Simulation summary

When TiS₃ (No. 11) is calculated with r2SCAN+D4, the magnetic moment is 0.00 μ_B/atom.
We ran r2SCAN meta-GGA on PtCdSi (Pnma) and found that its magnetic moment is 0.00 μ_B/atom.
When LuCoP (No. 187) is calculated with GGA-PBE, the magnetic moment is 0.00 μ_B/atom.
We ran r2SCAN+rVV10 on (NO₂)AgF₆ (No. 148) and found that its magnetic moment is 0.00 μ_B/atom.
We ran r2SCAN meta-GGA on ZrCuGe (P4/nmm) and found that its magnetic moment is 0.00 μ_B/atom.
We ran r2SCAN+rVV10 on Cd4AsSe2Cl (Pm) and found that its magnetic moment is 0.00 μ_B/atom.
When BePO₂N (No. 9) is calculated with r2SCAN+rVV10, the magnetic moment is 0.00 μ_B/atom.
When RbNaZnTe₂ (No. 12) is calculated with r2SCAN meta-GGA, the magnetic moment is 0.00 μ_B/atom.
When TaNb₅As₄Se₁₀ (No. 107) is calculated with HSE06 hybrid DFT, the magnetic moment is 0.00 μ_B/atom.
When Zr₂Ir (No. 140) is calculated with r2SCAN meta-GGA, the magnetic moment is 0.00 μ_B/atom.
When SbHCO (No. 31) is calculated with r2SCAN meta-GGA, the magnetic moment is 0.00 μ_B/atom.
We ran r2SCAN meta-GGA on Rb₂ScInO₄ (No. 166) and found that its magnetic moment is 0.00 μ_B/atom.
When MgPdP (No. 216) is calculated with r2SCAN meta-GGA, the magnetic moment is 0.00 μ_B/atom.
We ran r2SCAN meta-GGA on ThBe₂Sn₂ (No. 164) and found that its magnetic moment is 0.00 μ_B/atom.
We ran rev-vdW-DF2 on RaCdTlH (P4/nmm) and found that its magnetic moment is 0.00 μ_B/atom.
We ran r2SCAN+rVV10 on CsHg2I5 (I4/mcm) and found that its magnetic moment is 0.00 μ_B/atom.